Cs3GeSb3 (Cm); DFT-HSE06; theoretical minimum direct band gap: 0.418 eV
Hf2LiO6Sc (R3), lattice fixed to that of LiScPb2O6; N12-SX; theoretical minimum direct band gap: 6.477 eV